Task: estimate the r2SCAN ΔSCF on r2SCAN+rVV10 geometries result for a surface Ga atom (bonded to 5 O and F; 2.9 Å below the adsorbate-free surface's top heavy atom) beside reacted SiMe3Cl (split into C3H9Si (on F) and Cl (on Ga)) on fluorinated β-Ga2O3(010), with 2.9 terminal F and 8.7 bridging F per nm² (coverage 0.73 per nm²) (remark: its lab check passed, but had no case like this; the surface is metastable, as it has a lower form; other products may be lower).
Answer: Ga 2p3/2 CLS relative to the substrate component 0.01 eV, initial-state part of BE(Ga 2p3/2) − BE(substrate Ga 2p3/2) -0.15 eV and relaxation contribution to the Ga 2p3/2 chemical shift with respect to the substrate peak 0.16 eV